We ran harmonic transition-state theory on r2SCAN+rVV10//rev-vdW-DF2 on N₂O* dissociation to N₂* + O* on C₆H₆/Mo(110) with 1.7 C₆H₆ species/nm² (1.75 nm² surface supercell) (remark: the same calculation in rev-vdW-DF2 missed its lab check on clean surfaces' barriers) and found that its log10 of the reverse rate constant in s⁻¹ at 300 °C, per site at unit coverages is -18.2 and its decadic logarithm of the reactive sticking coefficient at 300 °C in the absence of blocking by the layer is 0.0.
When the ligand transfer F* + TiCl4 → Cl* + TiFCl3, which hands Cl to a top Y atom (originally bonded to 8 F) on (010) YF₃ (surface unit cell of 1.66 nm²) is calculated with r2SCAN+rVV10, the ZPE contribution to the adsorption energy of the unreacted adsorbed state is 0.03 eV and the zero-point correction to ΔEr, non-interacting reactants to non-interacting products is 0.00 eV.
When an O atom (of a hydroxyl; neighbours Ga at 1.89 Å (which has 4 O), In at 2.22 Å (6 O); H at 0.966 Å; 0.97 Å from the defect) at interstitial H (charge +1; as a hydroxyl; nearest metals Ga at 2.5 Å, In at 2.7 Å, In at 3.0 Å, In at 3.3 Å and Zn at 3.5 Å) in amorphous In-Ga-Zn-O (In:Ga:Zn = 2:1:1) is calculated with LAK with a full core hole on r2SCAN geometries (remark: such values missed their lab check; a learned potential made the glass), the ΔE_onset (O K-edge XAS, relative to the same atom without the defect) is 1.89 eV and the O K-edge XANES centroid shift (same atom, with defect minus without) is 1.09 eV.
We ran r2SCAN+rVV10//rev-vdW-DF2 on the reaction Al(C2H5)3I* → Al(C2H5)2I* + C2H5* on Al/Cu-terminated η2-CuAl(001) (axes b < c < a) (remark: this method puts whole depositions too far uphill) and found that its reaction energy at infinite separation of the adsorbed species is -0.77 eV.
We ran r2SCAN+rVV10 on the band of the symmetric C-H stretch of CH3 bonded to Si (2 modes per cell) at the reacting site after the step O-H* + SiMe3(OEt) → O-SiMe2(OEt)* + CH4 on amorphous SiO₂ slab bearing 4.1 OH per square nanometer of surface (1.5 nm² supercell) (remark: one small patch, and a learned potential made the glass; the product may have lower forms) and found that its ⟨d⟩ of the stretching bonds is 1.093 angstrom and its longitudinal interatomic force constant (Cartesian IFC) of the bond is 30.3 eV/Å².
We ran HSE06 on C_Si near the interface of SiO₂ with the polar (0001) and (000-1) faces of 4H-SiC (interface 2 between 4H-SiC (C face, (0001̄)) and amorphous SiO₂, 2.3 Å into the SiO₂, 4 O nearest neighbours) (remark: one site in one model; includes a wider rearrangement of the stack; involves a charge that breaks a bond of the interface's own; not converged with the cell's size; this method missed its lab check; includes rebonding) and found that its ΔQ between the relaxed geometries of charge states 0 and -2 is 21.6 amu^½ Å.
When an O atom (bonded to 2 In and 1 Ga; 2.88 Å from the defect) at interstitial H (charge -1; as H on metal; nearest metals In at 1.9 Å, In at 2.0 Å, In at 2.3 Å, Ga at 3.2 Å and In at 3.3 Å) in a-In-Ga-O (cation ratio In:Ga = 2:1) is calculated with HSE06 on r2SCAN geometries (remark: such values missed their lab check; a learned potential made the glass; usually not the lowest form at this charge), the NQCC C_Q for ¹⁷O is 6.49 MHz.
We ran r²SCAN on a Zn atom (bonded to 4 O; 3.96 Å from the defect) at an O vacancy (charge 0; the missing O was bonded to 1 Ga and 3 Zn; nearest metals Ga at 1.4 Å, Zn at 1.7 Å, Zn at 1.7 Å, Zn at 2.3 Å and Zn at 3.3 Å) in amorphous In-Ga-Zn-O (In:Ga:Zn = 1:1:2) (remark: such values missed their lab check; a learned potential made the glass) and found that its C_Q(⁶⁷Zn) is -21.2 MHz and its quadrupole asymmetry parameter η is 0.58.